Simulation summary

optB86b-vdW on r2SCAN geometries gives Hf on Ti's site in TiSi2 (Cmcm) (remark: not checked against measurements) a solution energy of Hf relative to bulk Hf and bulk Ti of 0.20 eV.
DFT (r2SCAN) gives the In_Si defect in TaSi2 (tantalum disilicide) (P6222) (element-rich limits at μ_i = μ_i(pure element) or where a vacancy formation energy reaches zero, other compounds neglected) (remark: not checked against measurements) a solution energy of In under Ta-rich conditions, relative to bulk In of 1.18 eV and a solution energy of In under Si-rich conditions, relative to bulk In of 1.87 eV.
RPBE on r2SCAN geometries predicts that Be on C's site in TaC (Fm-3m) (remark: not checked against measurements) has a solution energy of Be relative to bulk Be and diamond of 1.77 eV.
r2SCAN on r2SCAN+rVV10 geometries gives one Ar atom in amorphous Na2Si2O5 network (most stable site in a single supercell, center 2.63 Å from the nearest unperturbed host atom, shortest guest–host distance d(Ar–Na) = 2.80 Å) (remark: not checked against measurements; a learned potential made the glass) a dissolution energy (referenced to the free gas, negative if favorable) of 0.31 eV.
r2SCAN+rVV10 on r2SCAN geometries gives an interstitial Au atom in amorphous hydrogenated silicon nitride, a-SiN:H, containing 20 at.% H (charge +3, Fermi level at the gap centre, ⟨lowest-energy site⟩ averaged over the simulation cells) (remark: not checked against measurements; the glass is a bond-switching model; the guest binds to a flaw of the glass in some cells) an insertion energy relative to bulk Au of 5.85 eV and a solution energy relative to a free Au atom of 2.03 eV.
RPBE on r2SCAN geometries predicts that Ni on Al's site in Al (Fm-3m) (remark: not checked against measurements) has a heat of solution of Ni from bulk nickel of -0.88 eV.
optB86b-vdW on r2SCAN geometries gives the Ru_Ta defect in TaN (tantalum(III) nitride) (P-62m) (most favorable crystallographically distinct site, rich conditions limited only by the pure elements or spontaneous vacancies, no other intermetallics or compounds included) (remark: not checked against measurements; may not be converged with the cell's size) a solution energy of Ru under Ta-rich conditions, relative to bulk Ru of 3.22 eV and a solution energy of Ru under N-rich conditions, relative to bulk Ru of 0.54 eV.
optB86b-vdW on r2SCAN geometries gives the Y_Al defect in NiAl (nickel monoaluminide) (Pm-3m) (remark: not checked against measurements) a solution energy of Y relative to bulk Y and bulk Al of 1.83 eV.